First-principles data

r2SCAN+rVV10 predicts that trigonal NbWSe2Te2 in P3m1, trigonal has a density of states within about 0.2 eV of the Fermi level of 0.516 states/eV per atom.
r²SCAN predicts that orthorhombic CuInSn2O6 in Amm2, orthorhombic has a density of states within about 0.2 eV of the Fermi level of 0.265 states/eV per atom, a spin polarisation near the Fermi level of -84.16 % and a largest spin moment on one atom of 0.093 μB.
PW91 gives tetragonal PbTi2SnS6 in P4/mmm, tetragonal (remark: doubtful) a density of states within about 0.2 eV of the Fermi level of 0.271 states/eV per atom.
GGA-PBEsol gives rock-salt TiC in Fm-3m a density of states within about 0.2 eV of the Fermi level of 0.149 states/eV per atom and a mean Fermi velocity of 5.602 10⁵ m/s.